Computed values

* zincblende CdS: r2SCAN meta-GGA mean electron effective mass 0.15 m_e; vs experiment: CdS (P63mc): electron mass = 0.2 m_e (0 K)
* rhombohedral Bi2Se3 (R-3m), sheet, 1 layer: DFT-LDA mean electron effective mass 0.10 m_e